Simulation summary

[BLYP] PbSe [P63/mmc], (11-20) surface, 4.2 Å film (remark: doubtful: it includes the strain energy of another functional's geometry): surface energy γ = 0.08 J m⁻²
[PBEsol+SOC] Ti3Au5 [P4/mmm], (110) surface, 4.8 Å film (remark: doubtful: it includes the strain energy of another functional's geometry): surface energy γ = 1.43 J m⁻²
[MACE-MPA-0+D3(BJ) (machine-learned potential)] (001) zirconium disulphide surface [Fd-3m], thickness t = 7.7 Å: surface energy γ = 0.65 J m⁻²
[HISS] (100) rubidium copper trichloride surface [I4/mmm], thickness t = 10.2 Å (remark: doubtful: it includes the strain energy of another functional's geometry): surface energy γ = 0.12 J m⁻²
[optB86b-vdW] (11-20) InGa4NAs4 surface [R3m], thickness t = 7.8 Å (remark: doubtful: it includes the strain energy of another functional's geometry): surface energy γ = 0.71 J m⁻²
[MACE-MPA-0 (machine-learned potential)] (110) Ti2TaZn surface [P4/mmm], thickness t = 9.1 Å (remark: doubtful: the cells may differ in a second way, such as a distortion that only some of them made, so their differences needn't come from the stated change): surface energy γ = 1.74 J m⁻²
[PBEsol] (11-20) InAl4As4Sb surface [R3m], thickness t = 8.3 Å: surface energy γ = 0.65 J m⁻²
[r2SCAN] (11-20) LiVSe2 surface [R3m], thickness t = 16.8 Å: surface energy γ = 0.74 J m⁻²
[LDA] (100) BaNiRuGe2 surface [I-4m2], thickness t = 8.1 Å (remark: doubtful: it includes the strain energy of another functional's geometry): surface energy γ = 1.27 J m⁻²
[HSE06] Ba2Au2Sn [Immm], (100) surface, 4.8 Å film (remark: doubtful: it includes the strain energy of another functional's geometry): surface energy γ = 0.50 J m⁻²
[optPBE-vdW] (110) Y4HfN5 surface [I4/m], thickness t = 21.3 Å (remark: doubtful: it includes the strain energy of another functional's geometry): surface energy γ = 1.88 J m⁻²
[HSE06] (10-10) KRhSe2 surface [P-3m1], thickness t = 6.6 Å: surface energy γ = 0.56 J m⁻²
[r2SCAN+rVV10] CdZrF6 [Fm-3m], (001) surface, 12.7 Å film: surface energy γ = 0.39 J m⁻²
[r2SCAN] (11-20) TaAlN2 surface [P3m1], thickness t = 7.8 Å: surface energy γ = 1.26 J m⁻²
[EAM (force field)] (100) TaFe2Pt surface [I-4m2], thickness t = 7.4 Å: surface energy γ = 2.45 J m⁻²
[PBEsol] (001) barium tellurate surface [P2_1/c], thickness t = 6.8 Å: surface energy γ = 0.46 J m⁻²